Relaxed structures from a DFT study of the aqueous cleavage of the Sn-O bond of Sn(OH)-OSnOH (a cluster model of SnO) by H3PO4; 3 further explicit waters

They can include metastable forms and fragments. Learned potentials proposed many of the starting structures.

The reactants' complex (11 H, 10 O, 1 P and 2 Sn atoms, singlet), relaxed in B3LYP-D4 in a continuum of water:
24
pbc="F F F"
O 0.725 0.752 -2.224
Sn 1.249 -1.31 -2.456
O -0.883 -1.8 -2.288
Sn -2.487 -1.263 -0.902
O -1.47 0.748 -0.838
O 2.156 0.488 1.15
P 1.484 1.844 1.109
O -0.1 1.629 1.353
O 2.016 2.895 2.03
O 1.505 2.43 -0.372
O -1.189 -1.837 0.682
O -0.8 -0.367 2.869
O 1.223 -1.458 -0.248
H 0.735 1.223 -3.073
H -1.017 -0.958 2.092
H 0.31 -1.645 0.145
H -0.331 0.91 2.027
H -0.677 0.791 -1.468
H -1.219 -2.246 -3.085
H -1.352 -2.755 0.954
H 1.247 1.767 -1.091
H -1.642 -0.215 3.325
H 1.606 -0.673 0.281
H -1.087 1.049 0.027

The products' complex (11 H, 10 O, 1 P and 2 Sn atoms, singlet), relaxed in B3LYP-D4 in a continuum of water:
24
pbc="F F F"
O 0.688 1.077 -1.144
Sn 1.718 -0.776 -1.958
O 1.323 -1.931 -0.239
Sn -0.005 0.737 2.72
O 1.519 1.264 1.317
O -2.539 -0.997 0.767
P -2.42 0.442 0.311
O -3.887 1.128 0.287
O -1.914 0.625 -1.113
O -1.573 1.278 1.311
O -0.118 -1.303 1.776
O -0.646 -1.35 -2.343
O 3.408 0.113 -0.251
H 0.96 1.247 -0.185
H 1.895 2.126 1.559
H 0.488 -1.502 0.969
H -4.354 1.066 1.137
H -0.311 1.003 -1.139
H 2.157 -2.241 0.147
H -1.054 -1.372 1.416
H -0.87 -1.33 -3.287
H -1.241 -0.67 -1.908
H 3.95 0.841 -0.595
H 2.826 0.524 0.445

An intermediate (11 H, 10 O, 1 P and 2 Sn atoms, singlet), relaxed in B3LYP-D4 in a continuum of water:
24
pbc="F F F"
O 0.832 -1.842 0.313
Sn 1.375 -1.451 2.33
O -0.724 -0.913 2.603
Sn -2.263 -0.019 1.339
O -1.788 -1.792 0.019
O 0.627 0.022 -1.507
P -0.22 1.324 -1.101
O -0.66 1.067 0.395
O 0.711 2.515 -1.15
O -1.426 1.401 -2.013
O -2.457 -1.019 -2.428
O 1.517 0.755 1.858
O 3.07 1.832 -0.024
H 1.336 -2.587 -0.052
H -2.039 -1.587 -0.933
H 0.738 -0.673 -0.784
H -0.99 -0.936 3.538
H -0.793 -1.933 0.051
H -2.126 -0.08 -2.328
H -3.419 -0.947 -2.522
H 2.238 1.082 1.245
H 0.671 0.99 1.376
H 3.54 2.629 0.264
H 2.248 2.161 -0.485

An intermediate (11 H, 10 O, 1 P and 2 Sn atoms, singlet), relaxed in B3LYP-D4 in a continuum of water:
24
pbc="F F F"
O 0.58 -1.103 -1.947
Sn 1.297 -2.617 -0.397
O -0.361 -1.977 0.841
Sn -0.935 -0.554 2.431
O 1.425 -0.827 2.964
O -0.661 0.884 -0.923
P 0.173 1.713 0.079
O 1.719 1.4 -0.204
O -0.018 3.194 -0.039
O -0.113 1.185 1.517
O -1.913 2.041 -3.037
O 2.369 -1.035 0.515
O -2.655 -0.212 0.487
H 0.036 -1.488 -2.654
H 1.601 -1.651 3.446
H 0.055 -0.31 -1.559
H -1.179 -2.383 0.506
H 1.892 -0.92 2.078
H -1.44 1.66 -2.255
H -1.871 2.999 -2.904
H 3.329 -1.16 0.44
H 1.991 0.461 0.047
H -2.021 0.223 -0.148
H -3.3 0.475 0.719

An intermediate (11 H, 10 O, 1 P and 2 Sn atoms, singlet), relaxed in B3LYP-D4 in a continuum of water:
24
pbc="F F F"
O 0.309 -0.977 -1.937
Sn 0.082 -2.383 -0.369
O -0.98 -0.858 0.718
Sn -0.574 0.88 1.941
O 0.594 -0.946 3.229
O 1.624 1.198 -1.47
P 1.23 1.993 -0.15
O 1.471 1.014 1.07
O 2.07 3.228 -0.101
O -0.302 2.199 -0.096
O -3.379 -0.503 -0.503
O 1.909 -1.501 0.745
O -1.706 0.919 -2.085
H 0.617 -1.392 -2.759
H 1.221 -1.387 2.622
H 1.113 0.332 -1.639
H -1.905 -0.782 0.356
H 1.139 -0.598 3.954
H -2.893 0.088 -1.138
H -3.986 0.08 -0.022
H 2.781 -1.779 0.421
H 1.892 -0.489 0.789
H -1.059 0.181 -2.176
H -1.27 1.482 -1.4

A reactant or product on its own (3 H, 5 O, 1 P and 1 Sn atoms, singlet), relaxed in B3LYP-D4 in a continuum of water:
10
pbc="F F F"
O -0.513 -1.884 1.754
P -0.436 -0.732 0.824
O 1.037 -0.146 0.797
O -1.397 0.474 1.271
O -0.879 -0.985 -0.63
Sn -0.413 -0.159 -2.536
O 1.051 0.91 -1.552
H 1.218 0.377 -0.049
H -1.327 0.706 2.213
H 1.659 1.44 -2.092
